tetragonal MgS (P42/mnm, #136)
functional: HSE06 hybrid DFT
calculated direct band gap: 4.526 eV

orthorhombic Nb2Ni3 (Immm, #71)
functional: DFT (PBEsol)
E_form: -0.21 eV per atom